Calculated properties

Formula	Space group	System	Method	Remark	Result
SrPb2Te3	No. 71	-	PBEsol	-	lattice parameter a 4.601 Å; cell length b 6.497 Å; length of lattice vector c 13.85 Å; mass density 7.098 g/cm^3; mean distance to the closest neighbouring atom 3.233 Å; average distance between Te and its 6 nearest neighbours 3.256 Å
Zr3MoSi2	No. 26	Mn_Mo, 1/4 substitution	r2SCAN	doubtful: it includes the strain energy of another functional's geometry	ΔE_sub 0.69 eV
FeNi5	No. 65	(010) slab, thickness t = 15.6 Å	PBEsol	doubtful	DOS spin polarization near E_F -72.16 %
Mg2Zn3Se2Te3	R3m	-	EV93	-	hole effective mass m_h* harmonically averaged over directions 0.372 m_0
SrS3	Aea2	-	HSE06	-	calculated largest energy gap near the Fermi level 2.127 eV; calculated energy of the lowest unoccupied state relative to the highest occupied state 2.127 eV
pyrite-type PdSe2	-	Ti_Pd, 1/8 substitution	LDA	-	DOS near E_F (about ±0.4 eV) 0.626 states/eV per atom
In3GaBi4	P-43m	-	r²SCAN+SOC	-	DOS near E_F (about ±0.4 eV) 0.387 states/eV per atom
LaAu2GaSi	No. 129	(100) slab, thickness t = 6.5 Å	r²SCAN+D3(BJ)	-	surface energy σ 1.45 J m⁻²
TiW2Al5	No. 123	-	HSE06	-	DOS near E_F (about ±0.4 eV) 0.432 states/eV per atom
TiNbO4	No. 51	(100) slab, thickness t = 5.8 Å	r²SCAN+D3(BJ)	-	valence band maximum below the vacuum level 4.05 eV
LaFeAl11	P-1	neutral Al vacancy (next to 10 Al), 26-atom cell	r2SCAN	-	DOS near E_F (about ±0.4 eV) 0.416 states/eV per atom
Ca2Rh3As	No. 166	-	r2SCAN	-	lattice parameter a 5.524 Å; length of lattice vector c 11.92 Å
LiC2HO2	No. 2	(010) slab, thickness t = 14.1 Å	HSE06@PBE	-	calculated bandgap energy 4.49 eV
Sc4As3S	No. 65	-	r2SCAN	-	lattice parameter a 7.657 Å; cell length b 10.82 Å; length of lattice vector c 3.829 Å; mass density 4.571 g/cm^3; mean distance to the closest neighbouring atom 2.704 Å; average distance between As and its 6 nearest neighbours 2.706 Å
Nb10SeO3	No. 38	-	r²SCAN+rVV10	doubtful: it includes the strain energy of another functional's geometry	heat of formation -0.93 eV per atom
Heusler MnRh2Al	-	(110) slab, thickness t = 6.3 Å	optB86b-vdW	-	magnetic moment 1.06 μ_B/atom
AlP	P42/mnm	(001) surface, 3.9 Å film	HSE06+BSE	-	ground-state direct-exciton binding energy 1.240 eV; lowest dipole-allowed exciton energy 2.179 eV
BaPtAuAs2	No. 129	neutral Va_Au, calculated in a cell of 30 atoms	HSE12s	-	DOS near E_F (about ±0.4 eV) 0.306 states/eV per atom
ScCuSnSe2Te	No. 63	Tl_Sn, 1/6 substitution	HSE06	-	ΔE_sub -0.26 eV
InAlB2P4	Pmm2	neutral Al-on-P antisite (site 2 of 3), 32-atom cell, from the pure elements	optB88-vdW	doubtful: it includes the strain energy of another functional's geometry	energy of formation 1.12 eV
Hf6CN	No. 149	-	HSE12	-	DOS near E_F (about ±0.4 eV) 0.354 states/eV per atom
RuIn3	-	(100) film, about 10 Å thick, with Tl for the outermost In	HSE06	-	highest spin magnetic moment among all atomic sites 1.283 μB
Cs2Sb2Al2O7	No. 164	Ba_Cs, 1/6 substitution	PBEsol+D3	doubtful: it includes the strain energy of another functional's geometry	ΔE_sub -0.77 eV
Pt6Ni5P	No. 71	(001) slab, thickness t = 5.7 Å	r²SCAN+rVV10	-	DOS near E_F (about ±0.2 eV) 0.978 states/eV per atom; DOS spin polarization near E_F -57.54 %; highest spin magnetic moment among all atomic sites 1.149 μB